Simulation summary

At the r²SCAN+rVV10 level, Bi<sub>2</sub>TeSe<sub>5</sub>(131) surface in #63 shows a surface energy of 0.26 J/m².
At the DFT-r2SCAN level, the B<sub>i</sub> defect in Sc<sub>3</sub>Ru<sub>2</sub>Zn in #123 shows a single-atom boron binding energy in the host of -0.43 eV, a volume change on inserting one B atom of 13.9 Å³ and a net cell magnetic moment change ΔM for one added B atom of 0.00 μB.
According to DFT-r2SCAN, Ta4Mo3Rh in Pmmm has a shear elastic modulus of 97 GPa and a tensile modulus of 257 GPa.
At the DFT-r2SCAN level, Mn9Co8CdAl18 in C2/m shows a shear elastic modulus of 76 GPa and a tensile modulus of 183 GPa.